Q: What does HSE03 give for B4 Mn3 (100) (Immm) (4.4 Å thin film) (remark: doubtful)?
A: The work function is 4.25 eV.

Task: estimate the DFT-LDA result for Ba1 Ga2 Mg5 (010) (Immm) (12.2 Å thin film).
Answer: work function 3.38 eV

Q: What does hybrid DFT (HSE06) give for V4 W5 (001) (C2/m) (13.0 Å thin film)?
A: The work function is 3.44 eV.

Q: What does DFT (r2SCAN) give for the (100) surface of Sc2HfGe2 (P4/mbm) (14.2 Å film)?
A: The work function is 3.57 eV.